formula, symmetry, system, observed, theory, remark, magnetic moment [μB per atom]
Ti2VS2Se4, P3m1, -, -, LAK, -, 0.12
tetragonal In2FeF4, I4/mmm, -, -, PBEsol, -, 0.57
cubic EuAu2Sn, Fm-3m, -, -, PBEsol, -, 1.70
orthorhombic Fe5Ni3, Cmmm, "biaxial ε_∥ = -1.2%, (100) plane", "unstrained Fe0.625Ni0.375 (alloy): saturation moment per atom = 1.914 μB (2 K, mean moment, mainly fcc)", LDA, -, 1.01
monoclinic CrPS3, C2/m, -, -, HSE06, -, 0.58
monoclinic VCoP2S6, C2, -, -, PBE, -, 0.00
RuNiPt2, P4/mmm, -, -, r2SCAN, -, 0.48
tetragonal diiron arsenide, -, "ε_biax = +1.5% in the (001) plane, all other strains zero", -, PBE, -, 1.13
monoclinic Bi2Mn2O7, C2/m, -, -, PBE+U, -, 0.80
O3-type NaRuO2, -, uniaxially strained by -1.5% along [0001], -, PBE, -, 0.25
rhombohedral InBiCr2O6, R3, -, -, HSE06, -, 0.60
cubic Fe7Co, Im-3m, -, -, PBE, -, 2.30
PtMnSb, I-4m2, -, "PtMnSb (C1b, F-43m): saturation moment per atom = 1.3 μB (approximate value)", r2SCAN, not the ground state, 0.00
tetragonal MnFeCo, I4mm, -, -, PBEsol, doubtful, 0.31
monoclinic Hf2TiVSe8, Pm, -, -, r2SCAN, -, 0.08
Y2VCrO6, P4/mmm, -, -, PBE, -, 0.45
VMnFe4, P-6m2, +3% biaxial strain in the (0001) plane, -, PBEsol, doubtful, 1.20
fcc cobalt metal, -, -, "saturation moment per atom = 1.7 μB (fcc, approximate value)", PBE, -, 1.61
BaSrMn2O6, P-6m2, -1.2% uniaxial strain along [1-100], -, r2SCAN, not the ground state, 0.60
monoclinic Cd2MnZnTe4, Cm, +3% axial strain along [100] at fixed cross-section, -, PBEsol, -, 0.62
monoclinic CsCoF3, C2, -, -, PBE+U, -, 0.60
rhombohedral MnSbS3, R-3, "biaxial ε_∥ = -0.8%, (0001) plane", -, HSE06, -, 0.00
trigonal CoAu2InSb, P3m1, -, -, PBE, -, 0.32
tetragonal Sr2RuSnO6, P4/mmm, -, -, PBE, doubtful, 0.15